Calculated properties

At the r2SCAN meta-GGA level, a Si dangling bond (backed by two Si and one Ge, a centre of the Pb family) with added O near the interface of SiO$_2$/Si$_{0.75}$Ge$_{0.25}$(001) strained to Si (0.9 Å into the Si0.75Ge0.25 from interface 1) (remark: one site in one model; one charge is only metastable; a lower structure may be missing; the passivant also bonds to other atoms; includes a wider rearrangement of the stack; its rebonding leaves an atom further out short of a bond; the same calculation in HSE06 missed its lab check) shows a Fermi level position above the Si$_{0.75}$Ge$_{0.25}$ VBM where the stable charge state changes between +1 and 0 of -0.18 eV and a Fermi level position above the Si$_{0.75}$Ge$_{0.25}$ VBM where the stable charge state changes between 0 and -1 of 0.69 eV.